r²SCAN+D3(BJ) predicts that InAlS2Se in Cmc21 has a mean electron effective mass of 0.30 m_e.
PET-OMAD-S (machine-learned potential) predicts that NiAl3 in Pmmm (-0.8% biaxial strain in the (010) plane) has an energy relative to the unstrained cell of 1.143 meV/atom and a mean in-plane stress, positive in tension of -1.669 GPa.
MS0 predicts that Ag2CdPbSSe3 in Amm2 has a density of states within about 0.4 eV of the Fermi level of 0.434 states/eV per atom.
MVS gives VHfSe3Te in Pm (spins ferromagnetic) a density of states within about 0.4 eV of the Fermi level of 0.478 states/eV per atom, a spin polarisation near the Fermi level of 75.00 % and a largest spin moment on one atom of 1.467 μB.